Computed values

Calculations on Ir (fcc) sigma-7 (321)[-111] symmetric tilt grain boundary with Sn solute (Ir substitutional site, 1.4 Å off the boundary plane, 1 solute/0.83 nm²) with r²SCAN (remark: this method missed its lab check) yield an impurity segregation energy with respect to the substitutional position in bulk Ir (negative = attractive) of -0.48 eV.